Computed values

| crystal | symmetry | system | method | calculated lowest direct bandgap [eV] |
|---|---|---|---|---|
| KAgF6 | R-3m | (11-20) surface, 7.7 Å film | GW (G0W0 from r²SCAN) | 6.329 |
| Ba₂SbSnP | P2₁/m | (010) face, 9.2 Å thick layer | HSEsol | 1.390 |
| Ag2SiTe3 | Imm2 | (010) surface, 6.5 Å film | HSEsol+SOC | 0.248 |
| Na₂PdH₆ | Fm-3m | (111) face, 12.5 Å thick layer | HSE | 4.274 |